First-principles data

TiHfN2 in R-3m by SCAN+rVV10 -> average volume per atom 10.5 A^3/atom
HgTl2PbBr4 in C2/m by DFT-HSE06 -> average volume per atom 36.7 A^3/atom